[DFT (PBEsol)] CsRbGe2Br6 in Pm, neutral Ge vacancy defect (VGe) (site 2 of 2), 30-atom cell, from the pure elements: formation energy = 1.6 eV
[MACE-MPA-0+D3(BJ) (machine-learned potential)] In3Ga2PAs4 in Cm, neutral In self-interstitial (In_i), 30-atom cell, from the pure elements: formation energy = 2.4 eV
[DFT (PBE)] KScSTe in R3m, neutral K vacancy defect (VK), 28-atom cell, from the pure elements: formation energy = 1.8 eV
[DFT (PBEsol)] Y2Sc2AlN5 in R-3m, neutral N vacancy defect (VN) (next to 6 Sc), 30-atom cell, from the pure elements: formation energy = 3.5 eV